{"formula": "tetragonal AsGa3P2", "sg": "P-4m2", "xc": "HSE12", "calculated band gap Eg [eV]": 2.2}
{"formula": "B1 aluminium nitride", "measured": "AlN (2H, P63mc): band gap 6.2 eV (direct)", "xc": "QSGW", "calculated band gap Eg [eV]": 7.4}
{"formula": "cubic Co2MnSb", "sg": "Fm-3m", "case": "lattice fixed to that of Co2MnGa", "xc": "DFT-PBEsol", "calculated band gap Eg [eV]": 0.0}
{"formula": "theta-aluminium oxide", "case": "uniaxial strain ε = -1.5% along [010]", "measured": "unstrained Al2O3 (θ, C2/m): band gap 7.4 eV", "xc": "M05-2X", "calculated band gap Eg [eV]": 10.3}